DFT results

We ran r²SCAN-D4/SMD//B3LYP-D4 on the aqueous cleavage of the Si-N bond of SiF3-NH2 (a cluster model of silicon nitride) by H3PO4 (3 further explicit waters, etchant at 1 mol/L, associative path) (remark: this method missed its lab check) and found that its Gibbs energy of the product complex relative to the separated reactants (25 °C) is -80.7 kJ/mol.